Computed values

We ran DFT (PBEsol) on Au diffusion in fcc Ir (bulk) (remark: the same calculation in r2SCAN missed its lab check) and found that its energy of the substitutional Au above the most stable state of Au there is 0.00 eV and its energy of the pair of substitutional Au and a vacancy on Ir sites above the most stable state of Au there is 1.57 eV.
When lateral Au diffusion within the coincidence-lattice interface of Rh(111) on Ti-terminated TiN(111) (16:13 lattice match, 13.9° rotation, strains of -0.4% and -0.4% in TiN) is calculated with RPBE (remark: the same calculation in r2SCAN missed its lab check; an idealized interface), the energy of the substitutional Au above the most stable state of Au there is 0.00 eV.